DFT results

Calculations on YSeCl (Pnma) with r²SCAN+D4 yield a D_calc of 4.33 g/cm³ and a formation energy with respect to competing phases of 2 meV/atom.
With PBEsol, we obtain for PbZrS3 (Pnma) a D_calc of 5.77 g/cm³.